Simulation summary

rev-vdW-DF2//r2SCAN+rVV10 predicts that the removal of one surface atom as NH3(g) on initially bare AlN(10-10), after adsorbing 9.7 HBr per nm² (0.93 nm² cell) (remark: not checked against measurements; a rebuilt layer, which a real surface needn't reach; an upper bound) has an energy of removal at the most favourable site found, using surface ligands where any are needed of 2.92 eV.
DFT-r2SCAN predicts that an O atom (bonded to 2 Ga and 1 Zn; 2.74 Å from the defect) at an O vacancy (charge 0; the missing O was bonded to 1 Ga and 2 Zn; nearest metals Ga at 1.6 Å, Zn at 1.7 Å, Zn at 2.1 Å, Zn at 2.9 Å and Ga at 3.0 Å) in amorphous InGaZnO4 of low density (5.24 g/cm³) (remark: not checked against measurements; a learned potential made the glass; includes a lasting rearrangement of the glass; with the core hole its sign may differ) has an initial-state O 1s core-level shift (CLS) from the mean O binding energy in the defect-free film of 0.07 eV and an initial-state O 1s core-level shift (CLS) from the same atom's binding energy in the pristine structure of -0.27 eV.